Calculated properties

Calculations on a neutral C self-interstitial in C7 Hf6 Ti1 in R-3m, #166 (periodic cell with 42 atoms) with r²SCAN-L yield a near-Fermi-level density of states (DOS, window half-width ≈ 0.4 eV) of 0.162 states/eV per atom. With PBEsol+SOC, we obtain for Se6 Ti2 V1 in C2/m, #12 a near-Fermi-level density of states (DOS, window half-width ≈ 0.4 eV) of 0.512 states/eV per atom, a highest spin magnetic moment among all atomic sites of 0.940 μ_B and a maximum absolute local orbital moment of 0.016 μ_B. Calculations on Cd substituting for Ti in L12 TiAl3 in Pm-3m (11.1% Cd) with DFT-PBEsol yield a near-Fermi-level density of states (DOS, window half-width ≈ 0.4 eV) of 0.508 states/eV per atom. With r²SCAN+SOC, we obtain for a neutral Y-on-Pd antisite (next to 3 Tl and 6 Y) in YPdTl in P31m (27-atom cell) a near-Fermi-level density of states (DOS, window half-width ≈ 0.4 eV) of 0.563 states/eV per atom. Calculations on Pd1 Pt2 Sb2 in R-3m, #166 with DFT-r2SCAN yield a near-Fermi-level density of states (DOS, window half-width ≈ 0.4 eV) of 0.368 states/eV per atom. Calculations on Ni on the Cu site in Ca1 Cu3 Ir4 O12 in Im-3, #204 (1/6 substitution) with r²SCAN+rVV10 yield a near-Fermi-level density of states (DOS, window half-width ≈ 0.4 eV) of 0.650 states/eV per atom. Calculations on Zr5C3Sn2 in P-1 with HISS yield a near-Fermi-level density of states (DOS, window half-width ≈ 0.4 eV) of 0.240 states/eV per atom. With DFT-r2SCAN, we obtain for a neutral Ta vacancy (next to 5 Pd and 9 Ta) in Ta3Pd2 in I4/mmm (25-atom cell) a near-Fermi-level density of states (DOS, window half-width ≈ 0.4 eV) of 0.743 states/eV per atom. Calculations on a neutral Te vacancy (site 3 of 7) in Nb3 Se1 Te7 W1 in Cm, #8 (periodic cell with 36 atoms) with DFT (LDA) yield a near-Fermi-level density of states (DOS, window half-width ≈ 0.4 eV) of 0.773 states/eV per atom. With DFT-r2SCAN, we obtain for Bi on the Nb site in Hf3 N4 Nb1 in R-3m, #166 (1/4 substitution) a near-Fermi-level density of states (DOS, window half-width ≈ 0.4 eV) of 0.312 states/eV per atom. With optB88-vdW, we obtain for a neutral Y vacancy in Rh2 Ti2 Y1 in I4/mmm, #139 (periodic cell with 25 atoms) a near-Fermi-level density of states (DOS, window half-width ≈ 0.4 eV) of 0.905 states/eV per atom. With DFT-HSE06, we obtain for Hf on the Zr site (site 1 of 2) in C5 Ti2 W1 Zr2 in R3m, #160 (1/8 substitution) a near-Fermi-level density of states (DOS, window half-width ≈ 0.4 eV) of 0.178 states/eV per atom.